crystal  symmetry  system  theory  remark  result
Ni3In  Pm-3m  -  DFT (r2SCAN)  -  near-Fermi-level density of states (DOS, window half-width ≈ 0.4 eV) 0.732 states/eV per atom; spin polarization P close to the Fermi level -53.36 %; largest local magnetic moment (spin contribution) 0.354 μ_B
intermetallic Rh₅Sn  Cmmm  neutral point defect V_Rh (site 3 of 3), 36 atoms/cell  DFT (PBEsol)  -  near-Fermi-level density of states (DOS, window half-width ≈ 0.4 eV) 1.199 states/eV per atom
In3N2P  Cmc21  Mg substituting for In (site 3 of 3), 1 in 12  OFR2  -  near-Fermi-level density of states (DOS, window half-width ≈ 0.4 eV) 0.110 states/eV per atom
Sc12FeAl3  P4/mmm  Zr substituting for Sc (site 2 of 5), 1 in 24  DFT (PBEsol)  -  near-Fermi-level density of states (DOS, window half-width ≈ 0.4 eV) 1.274 states/eV per atom; spin polarization P close to the Fermi level -4.02 %; total spin magnetic moment of the cell 2.796 μ_B; largest local magnetic moment (spin contribution) 2.330 μ_B
Pt5GaBi  P4/mmm  Pb substituting for Bi, 1 in 4  DFT (PBEsol)  -  near-Fermi-level density of states (DOS, window half-width ≈ 0.4 eV) 0.421 states/eV per atom
intermetallic Zn₂Al₇  P-31m  -  DFT (r2SCAN)  doubtful  near-Fermi-level density of states (DOS, window half-width ≈ 0.4 eV) 0.316 states/eV per atom
intermetallic IrAl₂  P31m  -  hybrid DFT (HSE06)  -  near-Fermi-level density of states (DOS, window half-width ≈ 0.4 eV) 0.194 states/eV per atom
intermetallic SrHfIr₂Al  I-4m2  -  hybrid DFT (HSE06)  -  near-Fermi-level density of states (DOS, window half-width ≈ 0.4 eV) 0.417 states/eV per atom